ordered Cs0.75Na0.25Pb (Pmmn, no. 59) by r2SCAN → magnetization M 0.00 μB/atom
RbLu2F7 (Cmmm) by r2SCAN → magnetization M 0.00 μB/atom
CsTiCl3 (cesium titanium trichloride) (P6_3/mmc, no. 194) by r²SCAN+rVV10 → magnetization M 0.00 μB/atom
Mg2MnReO6 (R3) by r2SCAN (remark: the magnetic order is undecided) → magnetization M 0.00 μB/atom
Rh2Pt (P63/mcm) by PBEsol → magnetization M 0.00 μB/atom
K2OsNbO6 (P6_3mc, no. 186) by r2SCAN → magnetization M 0.00 μB/atom
MnSbO4 (I4_1md, no. 109) by LDA → magnetization M 0.00 μB/atom
La3Au4Si4 (Pmmn, no. 59) by r2SCAN → magnetization M 0.00 μB/atom
La3MnN4H (I4/mcm, no. 140) by r2SCAN → magnetization M 0.00 μB/atom
LiCa2F5 (C2/c, no. 15) by PBE → magnetization M 0.00 μB/atom
NaHf2BS2 (P-3m1) by r2SCAN → magnetization M 0.00 μB/atom
P4S6Br6 (R3) by r²SCAN+D4 → magnetization M 0.00 μB/atom
PuOI (P4/nmm) by r²SCAN+rVV10 (remark: the magnetic order is undecided) → magnetization M 0.00 μB/atom
MgIn2TiO6 (Pmmn, no. 59) by r²SCAN+U → magnetization M 0.00 μB/atom
CsNiF6 (P-1, no. 2) by r²SCAN+U → magnetization M 0.62 μB/atom
KNaS (Pnma, no. 62) by r2SCAN → magnetization M 0.00 μB/atom
Li2AlRhO4 (C2/m, no. 12) by r2SCAN → magnetization M 0.00 μB/atom
SrZrN2 (R-3m, no. 166) by r2SCAN → magnetization M 0.00 μB/atom
Cu2Cl3 (Imm2, no. 44) by r²SCAN+rVV10 → magnetization M 0.20 μB/atom
CaAlIrO5 (C2/c, no. 15) by r2SCAN → magnetization M 0.00 μB/atom
RbLi2YF6 (P4/mmm, no. 123) by r2SCAN → magnetization M 0.00 μB/atom
chalcopyrite lithium indium telluride (I-42d, no. 122) by HSEsol → magnetization M 0.00 μB/atom
LuAlO3 (LuAP) (P6_3/mmc, no. 194) by r2SCAN → magnetization M 0.00 μB/atom
TlAgMnTe2 (I-4m2, no. 119) by r²SCAN+rVV10 → magnetization M 0.00 μB/atom
Tl9CeTe6 (I4/m, no. 87) by r2SCAN → magnetization M 0.06 μB/atom
Fe3(OH)Cl5 (Cm) by r²SCAN+rVV10 → magnetization M 0.00 μB/atom
Co2Th3Te4 (I-42d, no. 122) by PBE → magnetization M 0.00 μB/atom
NaAg3O2 (Ibam, no. 72) by HSE06 → magnetization M 0.00 μB/atom
K2BaSnSe4 (I-42m, no. 121) by r2SCAN → magnetization M 0.00 μB/atom
LaTiTaO6 (Pna21) by r2SCAN → magnetization M 0.00 μB/atom
BiHgOSeF (P4/nmm, no. 129) by optB86b-vdW → magnetization M 0.00 μB/atom
CsMoF4 (P1, no. 1) by r2SCAN → magnetization M 0.00 μB/atom